DFT results

According to ωB97M-V/SMD//B3LYP-D4, the reaction in which HF2⁻, accompanied by NH4⁺, splits the Si–N bond of the silicon nitride model fragment Si(NH2)(OH)2-NHSiH3 in an aqueous medium (3 further explicit waters, etchant at 1 mol/L, its parts already together, associative path) (remark: this method missed its lab check) has a Gibbs energy of the third intermediate relative to the separated reactants (adduct, 25 °C) of 4.0 kJ/mol, a Gibbs energy of the fourth transition state relative to the separated reactants (Si-N breaks, 25 °C) of 8.1 kJ/mol and a Gibbs energy of the product complex relative to the separated reactants (25 °C) of -57.0 kJ/mol. At the PBE0-D3(BJ)/SMD//B3LYP-D4 level, OH⁻-induced splitting of SiF3-N(CH3)2 (SiCN model cluster) at its Si–N bond under aqueous conditions (3 further explicit waters, etchant at 1 mol/L, associative path) (remark: this method missed its lab check) shows a Gibbs energy of the third intermediate relative to the separated reactants (adduct, 25 °C) of -68.7 kJ/mol and a Gibbs energy of the product complex relative to the separated reactants (25 °C) of -109.7 kJ/mol. According to ωB97M-V/SMD//B3LYP-D4, HF2⁻-induced splitting of Sn(OH)3-OSn(OH)3 (SnO2 model cluster) at its Sn–O bond under aqueous conditions (6 further explicit waters, etchant at 1 mol/L, a path on which the metal first binds the new group) (remark: this method missed its lab check; includes the metal's uptake of water; the metal may hold too few waters; forms with a further bridge, which can be much lower, were left out) has a Gibbs energy of the third intermediate relative to the separated reactants (with the bond whole and a new group other than water on the metal, 25 °C) of -109.5 kJ/mol and a Gibbs energy of the product complex relative to the separated reactants (25 °C) of -147.2 kJ/mol. According to ωB97M-V/SMD//B3LYP-D4, bond-breaking attack by aqueous F⁻ on the Si–O bond of the Al-silicate model cluster SiF3–OAl(OH)2(H2O) (3 further explicit waters, etchant at 1 mol/L, associative path) (remark: this method missed its lab check; includes the metal's uptake of water; the metal may hold too few waters; forms with a further bridge, which can be much lower, were left out) has a Gibbs energy of the third intermediate relative to the separated reactants (adduct, 25 °C) of -30.1 kJ/mol, a Gibbs energy of the fourth intermediate relative to the separated reactants (adduct, 25 °C) of -21.9 kJ/mol, a Gibbs energy of the fifth transition state relative to the separated reactants (Si-O breaks, 25 °C) of 0.4 kJ/mol and a Gibbs energy of the product complex relative to the separated reactants (25 °C) of -17.4 kJ/mol. According to LC-ωPBE-D3(BJ)/SMD//B3LYP-D4, the Si-N cleavage reaction in the SiN_x wet etch by aqueous H3PO4 (model cluster Si(NH2)2(OH)-NHSiH3) (2 further explicit waters, etchant at 1 mol/L, associative path) (remark: this method missed its lab check) has a Gibbs energy of the third intermediate relative to the separated reactants (adduct, 25 °C) of -70.8 kJ/mol, a Gibbs energy of the fourth transition state relative to the separated reactants (Si-N breaks, 25 °C) of -41.2 kJ/mol and a Gibbs energy of the product complex relative to the separated reactants (25 °C) of -54.9 kJ/mol. At the ωB97M-V/C-PCM//B3LYP-D4 level, Si–O bond cleavage in SiF3-OSn(OH)3 (tin silicate cluster model) by H3PO4 in aqueous solution (3 further explicit waters, etchant at 1 mol/L, associative path) (remark: this method missed its lab check; includes the metal's uptake of water; the metal may hold too few waters; forms with a further bridge, which can be much lower, were left out) shows a Gibbs energy of the third intermediate relative to the separated reactants (adduct, 25 °C) of -49.8 kJ/mol, a Gibbs energy of the fourth intermediate relative to the separated reactants (adduct, 25 °C) of -40.6 kJ/mol, a Gibbs energy of the fifth transition state relative to the separated reactants (Si-O breaks, 25 °C) of -1.7 kJ/mol and a Gibbs energy of the product complex relative to the separated reactants (25 °C) of -28.5 kJ/mol. At the ωB97M-V/SMD//B3LYP-D4 level, aqueous-phase silicon–oxygen bond scission by H2F3⁻ in silicon oxynitride modeled as the Si(NH2)3-OSiH3 cluster (3 further explicit waters, etchant at 1 mol/L, associative path) (remark: this method missed its lab check) shows a Gibbs energy of the third intermediate relative to the separated reactants (adduct, 25 °C) of -53.0 kJ/mol, a Gibbs energy of the fourth transition state relative to the separated reactants (Si-O breaks and H transfer, 25 °C) of -6.2 kJ/mol and a Gibbs energy of the product complex relative to the separated reactants (25 °C) of -46.0 kJ/mol. According to ωB97M-V/SMD//B3LYP-D4, the reaction of Si(NH2)2(OH)-NHSiH3 (Si3N4 cluster model) with NH2OH reacting through its O, cleaving the Si-N bond in aqueous solution (3 further explicit waters, etchant at 1 mol/L, associative path) (remark: this method missed its lab check) has a Gibbs energy of the third intermediate relative to the separated reactants (adduct, 25 °C) of 47.2 kJ/mol. At the LC-ωPBE-D3(BJ)/SMD//B3LYP-D4 level, the aqueous cleavage of the Si-O bond of the silicon oxynitride cluster model Si(NH2)2(OH)-OSiH3 by two HF (3 further explicit waters, etchant at 1 mol/L, its parts already together, associative path) (remark: this method missed its lab check) shows a Gibbs energy of the third intermediate relative to the separated reactants (adduct, 25 °C) of -80.6 kJ/mol, a Gibbs energy of the fourth transition state relative to the separated reactants (H transfer, 25 °C) of -53.2 kJ/mol, a Gibbs energy of the fourth intermediate relative to the separated reactants (adduct, 25 °C) of -62.1 kJ/mol, a Gibbs energy of the fifth transition state relative to the separated reactants (Si-O breaks, 25 °C) of -43.8 kJ/mol and a Gibbs energy of the product complex relative to the separated reactants (25 °C) of -102.8 kJ/mol. According to LC-ωPBE-D3(BJ)/SMD//B3LYP-D4, HF2⁻-induced splitting of Zr(OH)3-OZr(OH)3 (ZrO2 model cluster) at its Zr–O bond under aqueous conditions (no further explicit waters, etchant at 1 mol/L, a path on which the metal first binds the new group) (remark: this method missed its lab check; includes the metal's uptake of water; the metal may hold too few waters; with so few waters the separated reactants lie too high, so the etchant seems too reactive; forms with a further bridge, which can be much lower, were left out) has a Gibbs energy of the third intermediate relative to the separated reactants (with the bond whole and a new group other than water on the metal, 25 °C) of -94.2 kJ/mol, a Gibbs energy of the fourth transition state relative to the separated reactants (Zr-O breaks, 25 °C) of -43.1 kJ/mol and a Gibbs energy of the product complex relative to the separated reactants (25 °C) of -57.8 kJ/mol. According to ωB97M-V/C-PCM//B3LYP-D4, HF2⁻-induced splitting of InCl2(H2O)-OIn(OH)2(H2O) (In2O3 model cluster) at its In–O bond under aqueous conditions (3 further explicit waters, etchant at 1 mol/L, a path on which the metal first binds the new group) (remark: this method missed its lab check; includes the metal's uptake of water; the metal may hold too few waters; forms with a further bridge, which can be much lower, were left out) has a Gibbs energy of the third intermediate relative to the separated reactants (with the bond whole and a new group other than water on the metal, 25 °C) of -83.5 kJ/mol, a Gibbs energy of the fourth transition state relative to the separated reactants (In-O breaks and H transfer, 25 °C) of -77.7 kJ/mol and a Gibbs energy of the product complex relative to the separated reactants (25 °C) of -93.9 kJ/mol. According to PBE0-D3(BJ)/SMD//B3LYP-D4, hydrolytic Si–O cleavage facilitated by aqueous F⁻ in a Si(OSiH3)2F-OSiH3 cluster representing SiO2 (3 further explicit waters, etchant at 1 mol/L, associative path) (remark: this method missed its lab check) has a Gibbs energy of the third intermediate relative to the separated reactants (adduct, 25 °C) of 54.7 kJ/mol. According to ωB97M-V/C-PCM//B3LYP-D4, OH⁻-mediated Si–O bond scission in aqueous SiF3-OZr(OH)3 (a molecular model of zirconium silicate) (3 further explicit waters, etchant at 1 mol/L, associative path) (remark: this method missed its lab check; includes the metal's uptake of water; the metal may hold too few waters; forms with a further bridge, which can be much lower, were left out) has a Gibbs energy of the third intermediate relative to the separated reactants (adduct, 25 °C) of -117.9 kJ/mol, a Gibbs energy of the fourth transition state relative to the separated reactants (Si-O breaks, 25 °C) of -86.0 kJ/mol and a Gibbs energy of the product complex relative to the separated reactants (25 °C) of -115.0 kJ/mol. According to ωB97M-V/C-PCM//B3LYP-D4, hydrolysis of SiF3–N(CH3)SiH3 (a cluster mimicking SiCN) at the Si–N bond promoted by H3PO4(aq) (3 further explicit waters, etchant at 1 mol/L, associative path) (remark: this method missed its lab check) has a Gibbs energy of the third intermediate relative to the separated reactants (adduct, 25 °C) of -37.7 kJ/mol, a Gibbs energy of the fourth transition state relative to the separated reactants (Si-O breaks and H transfer, 25 °C) of 7.6 kJ/mol, a Gibbs energy of the fourth intermediate relative to the separated reactants (adduct, 25 °C) of -11.1 kJ/mol and a Gibbs energy of the product complex relative to the separated reactants (25 °C) of -23.7 kJ/mol. According to ωB97M-V/SMD//B3LYP-D4, the aqueous cleavage of the Si-O bond of SiF3-OAl(OH)3⁻ (a cluster model of a silicate of Al) by water (3 further explicit waters, in pure water, associative path) (remark: this method missed its lab check; includes the metal's uptake of water; the metal may hold too few waters; forms with a further bridge, which can be much lower, were left out) has a Gibbs energy of the third intermediate relative to the separated reactants (adduct, 25 °C) of 10.3 kJ/mol, a Gibbs energy of the fourth transition state relative to the separated reactants (Si-O forms, 25 °C) of 30.1 kJ/mol, a Gibbs energy of the fourth intermediate relative to the separated reactants (adduct, 25 °C) of 24.7 kJ/mol, a Gibbs energy of the fifth intermediate relative to the separated reactants (adduct, 25 °C) of 34.2 kJ/mol, a Gibbs energy of the sixth transition state relative to the separated reactants (Si-O breaks, 25 °C) of 48.0 kJ/mol and a Gibbs energy of the product complex relative to the separated reactants (25 °C) of 14.4 kJ/mol.